Calculated properties

LDA gives nitratine (NNaO3) (biaxial ε∥ = -1.5%, (11-20) plane) an electron effective mass m* of 2.46 m_0.
r2SCAN predicts that 2H-SSeW [P63mc] (biaxial ε∥ = +1%, (0001) plane) has an electron effective mass m* of 0.51 m_0.
PBE gives rhombohedral Cs2Ga2O3S [R-3m] an electron effective mass m* of 0.23 m_0.
PBE gives trigonal ordered WSe1.75Te0.25 [P3m1] (-4.5% biaxial (0001) strain at constant perpendicular cell length) an electron effective mass m* of 0.35 m_0.